{"formula": "2-atom Al cluster on a single sheet of h-BN", "case": "lowest form found, unreacted with the surface", "xc": "DFT-PBEsol", "remark": "the same calculation in r2SCAN+rVV10 missed its lab check", "energy released per atom when isolated adatoms aggregate into the cluster (positive if exothermic) [eV]": 0.77, "energy cost of splitting off one atom as an isolated adatom [eV]": 1.54, "excess energy per atom relative to the bulk metal [eV]": 2.68, "cluster binding energy per atom with respect to atoms in vacuum (> 0 if bound) [eV]": 1.12}
{"formula": "clean (0001) surface of ruthenium", "case": "reaction MoCl5 → MoCl4* + Cl* at a full inhibitor layer of acetic acid (bound by AcOH → C2H3O2* + ½ H2; 7.6 per nm²), less one molecule per cell,, 1.57 nm² cell", "xc": "rev-vdW-DF2//r2SCAN+rVV10", "remark": "not checked against measurements; from a constrained structure, not a true saddle; the inhibitors move aside, over an unknown barrier; the top may be a constrained point on the way into the layer", "transition-state level, with the zero of energy at the separated reactants [eV]": -0.71, "ΔETS = ETS(with inhibitor) − ETS(without inhibitor), best site on each surface [eV]": 4.37}